Relaxed structures from a DFT study of atomic Cl adsorbed on Si-terminated Mo3Si(110) precovered with 7.4 Br per nm²

They can include metastable forms and reference structures, such as a clean host or a free molecule. Learned potentials proposed many of the starting structures, and made any amorphous part.

A slab (Br10ClMo48Si24), relaxed in rev-vdW-DF2 with the first 32 atoms held:
83
Lattice="11.9807 0 0 -3.9936 11.2955 0 0 0 22.5" pbc="T T F"
Si 5.99 0 6
Si 9.984 1.412 6
Si 1.997 2.824 6
Si 5.99 4.236 6
Si -1.997 5.648 6
Si 1.997 7.06 6
Si 5.99 8.472 6
Si -1.997 9.884 6
Mo 0.499 0.706 6.865
Mo 3.494 0.706 6.865
Mo -0.499 3.53 6.865
Mo 8.486 3.53 6.865
Mo 4.493 6.354 6.865
Mo 7.488 6.354 6.865
Mo 0.499 9.178 6.865
Mo 3.494 9.178 6.865
Mo 7.987 0.706 7.729
Mo 5.99 2.118 7.729
Mo 3.994 3.53 7.729
Mo 1.997 4.942 7.729
Mo 0 6.354 7.729
Mo -1.997 7.766 7.729
Mo 7.987 9.178 7.729
Mo 5.99 10.589 7.729
Mo 1.498 2.118 8.594
Mo 10.483 2.118 8.594
Mo 6.489 4.942 8.594
Mo 9.485 4.942 8.594
Mo 2.496 7.766 8.594
Mo 5.491 7.766 8.594
Mo -1.498 10.589 8.594
Mo 1.498 10.589 8.594
Si 4.003 1.407 9.419
Si 7.972 2.811 9.416
Si -0.021 4.244 9.424
Si 8.004 7.049 9.414
Si -0.009 8.455 9.425
Si 3.992 9.902 9.436
Si 7.988 11.283 9.45
Si 3.981 5.642 9.458
Mo 9.454 0.642 10.328
Mo 5.415 3.468 10.314
Mo 2.533 3.588 10.339
Mo 1.438 6.275 10.336
Mo -2.546 9.089 10.33
Mo 6.526 9.232 10.326
Mo 6.54 0.768 10.374
Mo -1.424 6.447 10.413
Mo 1.993 0.732 11.094
Mo 0 2.114 11.144
Mo 9.971 3.502 11.12
Mo 7.977 4.936 11.079
Mo 5.989 6.366 11.145
Mo 4.02 7.779 11.107
Mo 1.994 9.164 11.115
Mo -0.013 10.576 11.108
Mo 4.334 1.977 12.04
Mo 7.646 2.3 12.036
Mo 0.388 4.73 12.044
Mo 8.315 7.59 12.035
Mo 3.586 5.015 12.117
Mo 4.442 10.451 12.062
Mo 7.52 10.694 12.063
Mo -0.3 8.043 12.211
Si 5.928 4.215 12.696
Si 9.948 5.584 12.728
Si 2.041 7.071 12.665
Si -2.005 9.92 12.657
Si 1.967 11.257 12.744
Si 9.97 1.354 12.854
Si 2.001 2.817 12.854
Si 5.989 8.51 12.858
Br 4.545 0.973 14.493
Br 7.177 3.298 14.529
Br -0.459 4.827 14.51
Br 8.654 6.715 14.493
Br 3.406 10.406 14.527
Br 2.945 6.077 14.588
Br -3.204 10.479 14.566
Br -0.134 8.315 14.732
Cl 1.794 2.552 14.946
Br 10.162 1.573 15.133
Br 5.786 8.172 15.139

A slab (Br10ClMo48Si24), relaxed in rev-vdW-DF2 with the first 32 atoms held:
83
Lattice="11.9807 0 0 -3.9936 11.2955 0 0 0 22.5" pbc="T T F"
Si 5.99 0 6
Si 9.984 1.412 6
Si 1.997 2.824 6
Si 5.99 4.236 6
Si -1.997 5.648 6
Si 1.997 7.06 6
Si 5.99 8.472 6
Si -1.997 9.884 6
Mo 0.499 0.706 6.865
Mo 3.494 0.706 6.865
Mo -0.499 3.53 6.865
Mo 8.486 3.53 6.865
Mo 4.493 6.354 6.865
Mo 7.488 6.354 6.865
Mo 0.499 9.178 6.865
Mo 3.494 9.178 6.865
Mo 7.987 0.706 7.729
Mo 5.99 2.118 7.729
Mo 3.994 3.53 7.729
Mo 1.997 4.942 7.729
Mo 0 6.354 7.729
Mo -1.997 7.766 7.729
Mo 7.987 9.178 7.729
Mo 5.99 10.589 7.729
Mo 1.498 2.118 8.594
Mo 10.483 2.118 8.594
Mo 6.489 4.942 8.594
Mo 9.485 4.942 8.594
Mo 2.496 7.766 8.594
Mo 5.491 7.766 8.594
Mo -1.498 10.589 8.594
Mo 1.498 10.589 8.594
Si 4.013 1.417 9.436
Si 7.98 2.804 9.415
Si -0.016 4.247 9.415
Si 3.981 5.643 9.45
Si 8.002 7.042 9.424
Si -0.013 8.456 9.425
Si 3.985 9.891 9.419
Si 7.984 11.282 9.458
Mo 9.451 0.614 10.314
Mo 5.441 3.478 10.329
Mo 2.535 3.583 10.328
Mo 1.431 6.276 10.331
Mo -2.549 9.099 10.332
Mo 6.531 9.232 10.34
Mo 6.531 0.773 10.374
Mo -1.434 6.451 10.42
Mo 2.002 0.738 11.106
Mo 0.012 2.121 11.146
Mo 9.981 3.516 11.08
Mo 7.963 4.916 11.115
Mo 5.987 6.35 11.143
Mo 4.019 7.768 11.096
Mo 1.989 9.158 11.107
Mo -0.009 10.584 11.114
Mo 7.61 2.325 12.036
Mo 0.386 4.724 12.037
Mo 8.321 7.604 12.025
Mo 4.415 10.39 12.039
Mo 4.379 2.024 12.066
Mo 3.583 5.004 12.066
Mo 7.532 10.7 12.115
Mo -0.303 8.044 12.207
Si 9.988 1.342 12.697
Si 9.92 5.595 12.733
Si 2.034 7.061 12.658
Si -1.993 9.933 12.661
Si 1.968 11.256 12.745
Si 2.028 2.835 12.859
Si 5.948 4.207 12.853
Si 5.988 8.477 12.855
Cl 8.762 6.774 14.332
Br 4.688 1.056 14.536
Br 8.7 2.197 14.529
Br -0.587 4.747 14.495
Br 3.375 10.239 14.485
Br 2.949 6.106 14.569
Br -3.218 10.42 14.587
Br -0.144 8.271 14.729
Br 1.759 2.525 15.135
Br 6.131 4.475 15.124
Br 5.876 8.187 15.134

A slab (Br10ClMo48Si24), relaxed in rev-vdW-DF2 with the first 32 atoms held:
83
Lattice="11.9807 0 0 -3.9936 11.2955 0 0 0 22.5" pbc="T T F"
Si 5.99 0 6
Si 9.984 1.412 6
Si 1.997 2.824 6
Si 5.99 4.236 6
Si -1.997 5.648 6
Si 1.997 7.06 6
Si 5.99 8.472 6
Si -1.997 9.884 6
Mo 0.499 0.706 6.865
Mo 3.494 0.706 6.865
Mo -0.499 3.53 6.865
Mo 8.486 3.53 6.865
Mo 4.493 6.354 6.865
Mo 7.488 6.354 6.865
Mo 0.499 9.178 6.865
Mo 3.494 9.178 6.865
Mo 7.987 0.706 7.729
Mo 5.99 2.118 7.729
Mo 3.994 3.53 7.729
Mo 1.997 4.942 7.729
Mo 0 6.354 7.729
Mo -1.997 7.766 7.729
Mo 7.987 9.178 7.729
Mo 5.99 10.589 7.729
Mo 1.498 2.118 8.594
Mo 10.483 2.118 8.594
Mo 6.489 4.942 8.594
Mo 9.485 4.942 8.594
Mo 2.496 7.766 8.594
Mo 5.491 7.766 8.594
Mo -1.498 10.589 8.594
Mo 1.498 10.589 8.594
Si 4.01 1.401 9.413
Si 7.978 2.807 9.425
Si -0.003 4.255 9.436
Si 3.994 5.634 9.449
Si 7.997 7.054 9.418
Si -0.015 8.458 9.414
Si 3.973 9.892 9.424
Si 7.974 11.289 9.46
Mo 9.425 0.629 10.337
Mo 5.439 3.44 10.331
Mo 2.53 3.584 10.326
Mo 1.466 6.288 10.326
Mo -2.572 9.117 10.312
Mo 6.525 9.236 10.341
Mo 6.562 0.799 10.413
Mo -1.445 6.417 10.374
Mo 1.994 0.718 11.145
Mo 0.027 2.134 11.108
Mo 9.981 3.52 11.119
Mo 7.971 4.929 11.104
Mo 5.985 6.379 11.094
Mo 3.992 7.76 11.144
Mo 1.984 9.147 11.116
Mo -0.012 10.583 11.078
Mo 4.319 1.936 12.036
Mo 8.328 7.631 12.034
Mo -0.339 7.953 12.035
Mo 4.388 10.374 12.043
Mo 0.45 4.806 12.07
Mo 3.524 5.045 12.06
Mo 7.58 10.661 12.119
Mo 7.683 2.396 12.209
Si 10.027 1.427 12.666
Si 5.98 4.275 12.656
Si 9.968 5.604 12.74
Si -2.058 9.861 12.697
Si 1.961 11.23 12.727
Si 1.99 7.009 12.85
Si 1.995 2.857 12.859
Si 6.001 8.47 12.861
Br 4.655 1.075 14.494
Br -0.513 4.81 14.549
Br 8.556 6.571 14.47
Br -0.809 8.937 14.535
Br 3.509 10.466 14.504
Br 10.928 0.446 14.588
Br 4.762 4.814 14.563
Br 7.851 2.665 14.731
Cl 2.189 7.249 14.94
Br 1.795 2.509 15.14
Br 5.815 8.203 15.151

A slab (Br10ClMo48Si24), relaxed in rev-vdW-DF2 with the first 32 atoms held:
83
Lattice="11.9807 0 0 -3.9936 11.2955 0 0 0 22.5" pbc="T T F"
Si 5.99 0 6
Si 9.984 1.412 6
Si 1.997 2.824 6
Si 5.99 4.236 6
Si -1.997 5.648 6
Si 1.997 7.06 6
Si 5.99 8.472 6
Si -1.997 9.884 6
Mo 0.499 0.706 6.865
Mo 3.494 0.706 6.865
Mo -0.499 3.53 6.865
Mo 8.486 3.53 6.865
Mo 4.493 6.354 6.865
Mo 7.488 6.354 6.865
Mo 0.499 9.178 6.865
Mo 3.494 9.178 6.865
Mo 7.987 0.706 7.729
Mo 5.99 2.118 7.729
Mo 3.994 3.53 7.729
Mo 1.997 4.942 7.729
Mo 0 6.354 7.729
Mo -1.997 7.766 7.729
Mo 7.987 9.178 7.729
Mo 5.99 10.589 7.729
Mo 1.498 2.118 8.594
Mo 10.483 2.118 8.594
Mo 6.489 4.942 8.594
Mo 9.485 4.942 8.594
Mo 2.496 7.766 8.594
Mo 5.491 7.766 8.594
Mo -1.498 10.589 8.594
Mo 1.498 10.589 8.594
Si 11.976 -0.001 9.414
Si 4.006 1.425 9.419
Si 7.994 2.831 9.425
Si 0.015 4.243 9.445
Si 3.997 5.641 9.416
Si 7.985 7.082 9.416
Si -0.008 8.463 9.436
Si 4.005 9.894 9.454
Mo 6.57 0.76 10.315
Mo 2.558 3.614 10.333
Mo 1.465 6.309 10.338
Mo -1.44 6.402 10.324
Mo 6.517 9.281 10.332
Mo 9.425 0.631 10.385
Mo 5.432 3.449 10.366
Mo -2.547 9.098 10.353
Mo 2.004 0.712 11.102
Mo -0.014 2.115 11.097
Mo 9.995 3.544 11.135
Mo 8.015 4.965 11.104
Mo 5.991 6.348 11.078
Mo 0.004 10.587 11.075
Mo 3.985 7.769 11.158
Mo 2.004 9.177 11.157
Mo 7.624 2.259 12.022
Mo 8.39 7.55 12.025
Mo 4.315 1.926 12.073
Mo 0.418 4.86 12.072
Mo 3.629 5.147 12.07
Mo -0.388 7.86 12.052
Mo 7.607 10.804 12.054
Mo 4.356 10.403 12.293
Si 5.988 0.002 12.677
Si 2.003 2.819 12.68
Si 6.029 4.281 12.712
Si 5.99 8.47 12.668
Si -1.98 9.914 12.718
Si 10.009 1.472 12.825
Si -1.938 5.68 12.854
Si 1.964 7.043 12.865
Br 7.289 3.213 14.471
Br 7.202 7.652 14.512
Br -0.786 8.837 14.517
Br -3.517 10.91 14.534
Br 4.784 0.878 14.55
Br 1.01 3.794 14.571
Br 4.374 5.002 14.576
Br 4.348 10.336 14.804
Cl 10.188 1.875 14.879
Br 9.902 5.485 15.144
Br 2.184 7.462 15.114

A slab (Br10ClMo48Si24), relaxed in rev-vdW-DF2 with the first 32 atoms held:
83
Lattice="11.9807 0 0 -3.9936 11.2955 0 0 0 22.5" pbc="T T F"
Si 5.99 0 6
Si 9.984 1.412 6
Si 1.997 2.824 6
Si 5.99 4.236 6
Si -1.997 5.648 6
Si 1.997 7.06 6
Si 5.99 8.472 6
Si -1.997 9.884 6
Mo 0.499 0.706 6.865
Mo 3.494 0.706 6.865
Mo -0.499 3.53 6.865
Mo 8.486 3.53 6.865
Mo 4.493 6.354 6.865
Mo 7.488 6.354 6.865
Mo 0.499 9.178 6.865
Mo 3.494 9.178 6.865
Mo 7.987 0.706 7.729
Mo 5.99 2.118 7.729
Mo 3.994 3.53 7.729
Mo 1.997 4.942 7.729
Mo 0 6.354 7.729
Mo -1.997 7.766 7.729
Mo 7.987 9.178 7.729
Mo 5.99 10.589 7.729
Mo 1.498 2.118 8.594
Mo 10.483 2.118 8.594
Mo 6.489 4.942 8.594
Mo 9.485 4.942 8.594
Mo 2.496 7.766 8.594
Mo 5.491 7.766 8.594
Mo -1.498 10.589 8.594
Mo 1.498 10.589 8.594
Si 4.002 1.431 9.422
Si 7.969 2.835 9.413
Si 4.015 5.64 9.425
Si 8.002 7.076 9.414
Si -0.009 8.479 9.416
Si 3.993 9.896 9.45
Si 7.991 11.275 9.436
Si 0.015 4.241 9.459
Mo 9.45 0.651 10.326
Mo 6.541 0.795 10.329
Mo 2.559 3.608 10.341
Mo 1.463 6.294 10.34
Mo -1.421 6.414 10.309
Mo 6.519 9.241 10.33
Mo 5.416 3.439 10.413
Mo -2.548 9.116 10.385
Mo 2.002 0.72 11.115
Mo -0.026 2.103 11.106
Mo 9.986 3.516 11.143
Mo 8 4.95 11.075
Mo 6.004 6.384 11.122
Mo 3.993 7.77 11.149
Mo 2.002 9.152 11.094
Mo 0.017 10.605 11.098
Mo 7.66 2.294 12.028
Mo 8.322 7.574 12.039
Mo -0.343 7.894 12.014
Mo 0.407 4.866 12.115
Mo 3.61 5.163 12.06
Mo 4.461 10.489 12.063
Mo 7.538 10.728 12.066
Mo 4.297 1.839 12.21
Si 1.953 2.807 12.664
Si 6.023 4.305 12.723
Si -1.933 5.665 12.692
Si -1.966 9.941 12.742
Si 2.004 11.256 12.655
Si 9.983 1.378 12.857
Si 1.979 7.067 12.857
Si 6.002 8.532 12.856
Cl -0.673 8.953 14.296
Br 7.304 3.217 14.485
Br 4.399 5.067 14.528
Br 8.834 6.618 14.531
Br -3.404 10.771 14.538
Br 1.033 3.783 14.582
Br 3.216 10.729 14.565
Br 4.134 1.568 14.732
Br 10.165 1.72 15.139
Br 2.052 7.37 15.137
Br 5.809 8.303 15.132

A slab (Br10Mo48Si24), relaxed in rev-vdW-DF2 with the first 32 atoms held:
82
Lattice="11.9807 0 0 -3.9936 11.2955 0 0 0 22.5" pbc="T T F"
Si 5.99 0 6
Si 9.984 1.412 6
Si 1.997 2.824 6
Si 5.99 4.236 6
Si -1.997 5.648 6
Si 1.997 7.06 6
Si 5.99 8.472 6
Si -1.997 9.884 6
Mo 0.499 0.706 6.865
Mo 3.494 0.706 6.865
Mo -0.499 3.53 6.865
Mo 8.486 3.53 6.865
Mo 4.493 6.354 6.865
Mo 7.488 6.354 6.865
Mo 0.499 9.178 6.865
Mo 3.494 9.178 6.865
Mo 7.987 0.706 7.729
Mo 5.99 2.118 7.729
Mo 3.994 3.53 7.729
Mo 1.997 4.942 7.729
Mo 0 6.354 7.729
Mo -1.997 7.766 7.729
Mo 7.987 9.178 7.729
Mo 5.99 10.589 7.729
Mo 1.498 2.118 8.594
Mo 10.483 2.118 8.594
Mo 6.489 4.942 8.594
Mo 9.485 4.942 8.594
Mo 2.496 7.766 8.594
Mo 5.491 7.766 8.594
Mo -1.498 10.589 8.594
Mo 1.498 10.589 8.594
Si 3.993 1.42 9.43
Si 7.982 2.819 9.421
Si -0.01 4.235 9.441
Si 3.981 5.66 9.436
Si 8.005 7.051 9.421
Si 0.006 8.462 9.43
Si 3.996 9.901 9.437
Si 7.981 11.285 9.441
Mo 9.445 0.649 10.334
Mo 6.531 0.783 10.317
Mo 5.418 3.455 10.323
Mo 2.536 3.627 10.331
Mo -2.538 9.087 10.313
Mo 6.531 9.244 10.324
Mo 1.407 6.259 10.371
Mo -1.395 6.438 10.37
Mo 1.993 0.708 11.072
Mo 7.974 4.935 11.064
Mo 5.996 6.374 11.137
Mo 4.021 7.788 11.103
Mo 1.996 9.173 11.11
Mo -0.006 10.585 11.142
Mo -0.013 2.108 11.158
Mo 9.979 3.514 11.152
Mo 7.606 2.265 12.047
Mo 8.342 7.629 12.028
Mo 4.389 1.94 12.09
Mo 3.652 5.096 12.078
Mo 4.424 10.465 12.07
Mo 7.532 10.713 12.064
Mo 0.316 4.694 12.246
Mo -0.31 8.025 12.237
Si 5.996 0.06 12.702
Si 2 2.803 12.672
Si 5.968 4.223 12.687
Si 9.938 5.627 12.662
Si 2.037 7.084 12.668
Si -2.027 9.887 12.667
Si 9.935 1.343 12.867
Si 6.016 8.544 12.854
Br 3.14 6.133 14.53
Br 8.821 6.543 14.508
Br 3.272 2.191 14.604
Br 7.062 3.239 14.582
Br 3.153 10.517 14.588
Br -3.163 10.585 14.586
Br 0.129 4.603 14.753
Br -0.118 8.248 14.757
Br 10.169 1.624 15.131
Br 5.871 8.265 15.142
